First-principles data

We ran DD-RSH-CAM on GaCl2I (space group No. 12) (at 6 GPa) and found that its computed smallest direct gap is 5.235 eV.

We ran r2SCAN on SrY2F8 (space group No. 12) (-1.5% uniaxial strain along [001], other dimensions held) and found that its computed smallest direct gap is 7.997 eV.

We ran PBEsol on Ag2ZnGeS3Se (space group No. 8) and found that its computed smallest direct gap is 0.235 eV.

Measurements on unstrained ZnSe (F-43m) find a band gap of 2.67 eV (300 K, direct). When ZnSe (space group No. 160) (-2% biaxial strain in the (0001) plane) is calculated with HSE06, the computed smallest direct gap is 2.391 eV, the energy relative to the unstrained cell is 7.701 meV/atom and the mean in-plane stress, positive in tension is -2.730 GPa.

We ran rVV10 on CH5NO2 (space group No. 7) (at 4 GPa) and found that its computed smallest direct gap is 3.913 eV.

When Sr4O3F2 (space group No. 12) is calculated with PBEsol, the computed smallest direct gap is 3.455 eV.

We ran RS-DDH on BaSrCdTeO6 (space group No. 8) and found that its computed smallest direct gap is 3.871 eV.

Measurements on AgAlSe2 (chalcopyrite, I-42d) find a band gap of 2.55 eV. When AgAlSe2 (space group No. 115) is calculated with DSH, the computed smallest direct gap is 2.349 eV.

When In3Al4Sb7 (space group R3m) is calculated with HISS+SOC, the computed smallest direct gap is 1.380 eV and the hole mass (harmonic mean over directions) is 0.148 m_e.

We ran HSE06 on Ga2Te3 (space group No. 109) (on the lattice of In2Te3) and found that its computed smallest direct gap is 1.628 eV.

When Sc3InO6 (space group P-3m1) is calculated with PBEsol, the computed smallest direct gap is 2.758 eV.

When Sb2SnSe5 (space group No. 1) (-1.6% biaxial strain in the (001) plane) is calculated with evGW@r2SCAN, the computed smallest direct gap is 2.675 eV.

When Pb3ZrTi2O9 (space group No. 99) is calculated with HSE06, the computed smallest direct gap is 3.968 eV.

When ordered InP0.75Sb0.25 (space group No. 156) is calculated with PBE0-1/3, the computed smallest direct gap is 1.191 eV.

When ZnIn3AsS4 (space group No. 1) is calculated with HSE06, the computed smallest direct gap is 2.157 eV, the hole mass (harmonic mean over directions) is 0.477 m_e, the shear modulus (Hill average) is 19.80 GPa, the Young's modulus (Hill average) is 49.15 GPa, the Poisson's ratio (Hill average) is 0.241 and the longitudinal speed of sound in a polycrystal is 3.658 km/s.

We ran HSE06 on Rb2SeCl4IBr (space group I4mm) (+1.5% shear strain between [100] and [001]) and found that its computed smallest direct gap is 2.789 eV.